| Crystal | Symmetry | Theory | Remark | Formation energy [eV per atom] |
|---|---|---|---|---|
| W4Se5STe2 | P1 | rVV10 | doubtful: it relaxed to a cell whose proportions differ from the given one's by over 8% | -0.4 |